| formula | space group | system | theory | remark | surface energy [J/m2] | experimental value |
|---|---|---|---|---|---|---|
| intermetallic HfCrCo | Amm2 | (111) facet | r2SCAN meta-GGA | - | 2.49 | - |
| NiPd3Si4 | P21/m | (10-2) surface, no spin | r2SCAN meta-GGA | - | 1.48 | - |
| Nb3Te | Pm-3n | (211) surface | r²SCAN+rVV10 | - | 2.05 | - |
| niobium | - | (110) facet | r²SCAN+rVV10 | - | 2.49 | Nb (Im-3m): mean surface energy 2.21 J/m² (at melting point, in vacuum, zero creep) |
| yttrium nickel silicide YNi3Si2 | C2/m | (11-3) facet | r2SCAN meta-GGA | - | 1.72 | - |
| titanium aluminum antimonide Ti6AlSb | Pm-3 | (100) facet | GGA-PBEsol | - | 1.85 | - |
| potassium dinitramide | P2_1/c | (010) facet | r2SCAN meta-GGA | - | 0.13 | - |
| intermetallic Hf2NiAl3 | R-3m | (10-11) facet, spin-paired calculation | r2SCAN meta-GGA | - | 1.95 | - |
| ordered BeCd0.875Zn0.125Sn2P4 | P-4 | (101) facet | r2SCAN meta-GGA | - | 0.84 | - |
| intermetallic Tm5In3 | P6_3/mcm | (10-10) facet | r2SCAN meta-GGA | - | 1.17 | - |
| intermetallic ZrBi | Cmcm | (041) facet | r2SCAN meta-GGA | - | 0.84 | - |
| BaTi2O5 | C2 | (001) surface | r2SCAN meta-GGA | may be polar | 1.52 | - |